DFT results

According to scalar-relativistic Hartree-Fock, an isolated pair of neutral He and Be atoms (lowest electronic state found, relative to the separate atoms) (remark: not checked against measurements) has an interaction energy (2 Å apart) of 0.645 eV, an interaction energy (2.2 Å apart) of 0.419 eV, an interaction energy (2.4 Å apart) of 0.266 eV, an interaction energy (2.6 Å apart) of 0.165 eV, an interaction energy (2.8 Å apart) of 0.102 eV and an interaction energy (3 Å apart) of 0.062 eV.
According to transition-state theory on r²SCAN-D4//PBE0-D3(BJ), the gas-phase reaction P(OMe)3 + NH3 → P(NH2)(OMe)2 + MeOH (remark: not checked against measurements; the barrier from the reactants' complex may be much higher) has a log10 of the rate per molecule in s⁻¹ under 100 Pa of the co-reactant (200 °C) of -18.1, a log10 of the rate per molecule in s⁻¹ under 100 Pa of the co-reactant (300 °C) of -14.6 and a log10 of the rate per molecule in s⁻¹ under 100 Pa of the co-reactant (400 °C) of -12.1.
At the LAK with a full core hole on r²SCAN geometries level, an O atom (of a hydroxyl; neighbours Zn at 1.97 Å (which has 4 O), In at 2.15 Å (5 O), Zn at 2.24 Å (4 O); H at 1.005 Å; 1.0 Å from the defect) at interstitial H (charge +1; as a hydroxyl; nearest metals Zn at 2.4 Å, In at 2.5 Å, Zn at 2.6 Å, In at 2.7 Å and Ga at 3.0 Å) in a-InGaZnO (In:Ga:Zn = 4:2:3) (1 eV broadening, energies calibrated against the measured ZnO peak) (remark: not checked against measurements; a learned potential made the glass) shows a peak cross-section of the O K-edge absorption (1st of 2 peaks) of 1.11 Mb and a peak cross-section of the O K-edge absorption (2nd of 2 peaks) of 1.03 Mb.
At the r2SCAN level, the hcp Ru (20-21)[1-210] symmetrical tilt grain boundary containing Co (replacing Ru, 1.39 solute atoms per nm²) shows a shortest Co-Ru distance of 2.33 Å, a Bader charge of the Co solute of 0.14 e and an expansion normal to the boundary, relative to the clean one of -0.03 Å.